- cubic Laves phase Co2Y (Fd-3m, no. 227): HSE density of states within about 0.4 eV of the Fermi level 0.451 states/eV per atom, spin polarisation near the Fermi level -51.10 %, largest spin moment on one atom 1.462 μB
- Sr2IrCoSi2 (strontium iridium cobalt silicide) (P-4m2, no. 115), neutral Ir-on-Si antisite, simulation box of 24 atoms: r²SCAN+rVV10 density of states within about 0.4 eV of the Fermi level 0.611 states/eV per atom
- Cu2ZnSnO4 (copper zinc tin oxide) (Pmm2, no. 25): r²SCAN+D3(BJ) density of states within about 0.4 eV of the Fermi level 0.148 states/eV per atom, spin polarisation near the Fermi level -0.54 %, largest spin moment on one atom 0.628 μB
- TiNbZn2 intermetallic (P4/mmm, no. 123), neutral vacancy on the Nb sublattice, simulation box of 32 atoms: HSE density of states within about 0.4 eV of the Fermi level 0.508 states/eV per atom
- Sr3Mg3In8 intermetallic (Immm, no. 71), Y atom occupying a Sr lattice site (17-fold site), x_Y = 11.1%: r²SCAN density of states within about 0.4 eV of the Fermi level 0.347 states/eV per atom
- LaB2C (R-3m, no. 166), Sc atom occupying a La lattice site (3-fold site), 1/6 substitution: TASK density of states within about 0.4 eV of the Fermi level 0.230 states/eV per atom
- Pt6NbAl8 intermetallic (Cm, no. 8), closely spaced dopants: BEEF-vdW density of states within about 0.4 eV of the Fermi level 0.361 states/eV per atom
- Sc4P3Te (P6_3/mmc, no. 194), Se atom occupying a P lattice site (site 1 of 2), 1/18 substitution: r²SCAN+SOC density of states within about 0.4 eV of the Fermi level 0.301 states/eV per atom
- MgNi4Al8 intermetallic (C2/m, no. 12), neutral Mg-on-Ni antisite, simulation box of 26 atoms: LDA density of states within about 0.4 eV of the Fermi level 0.307 states/eV per atom
- TiCoPtAl intermetallic (I-4m2, no. 119): r²SCAN density of states within about 0.4 eV of the Fermi level 0.515 states/eV per atom
- triclinic CuWO4 (P-1), Ti substituting for Cu, 1 in 4: GGA-PBEsol (remark: not the ground state) density of states within about 0.4 eV of the Fermi level 0.303 states/eV per atom, spin polarisation near the Fermi level -50.38 %, net spin moment of the cell 1 μB, largest spin moment on one atom 0.301 μB
- ZrFe6P4 (P-6m2), neutral P-on-Fe antisite (11-fold site), 33-atom cell: HSE density of states within about 0.4 eV of the Fermi level 0.195 states/eV per atom
- Co7Ni2Cu intermetallic (P3m1, no. 156): HISS density of states within about 0.4 eV of the Fermi level 0.252 states/eV per atom, spin polarisation near the Fermi level -13.33 %, largest spin moment on one atom 2.204 μB
- Ni3In (P63/mmc), V substituting for In, 25% V: TASK (remark: doubtful: the average over energy may be far from the value at the Fermi level itself, and can even change the other way) density of states within about 0.4 eV of the Fermi level 0.965 states/eV per atom
- PdNi6 intermetallic (I4/mmm, no. 139), Co atom occupying a Ni lattice site (site 2 of 3), 1/30 substitution: r²SCAN density of states within about 0.4 eV of the Fermi level 1.159 states/eV per atom, spin polarisation near the Fermi level -73.19 %, net spin moment of the cell 25.1 μB, largest spin moment on one atom 2.078 μB
- TiRhCu2 (I4/mmm), Zr substituting for Ti, 1 in 9: r²SCAN density of states within about 0.4 eV of the Fermi level 0.388 states/eV per atom